First-principles data

Co [Fm3̄m], tin impurity atom on the (111) facet, unreconstructed stepped (332) surface, 11.3 Å wide terraces, close-packed B steps with triangular microfacets, decorated with one Sn adatom every 7.3 Å along the edge; DFT (PBEsol) (remark: converged only to about 0.04 eV); work function change relative to the clean surface -0.03 eV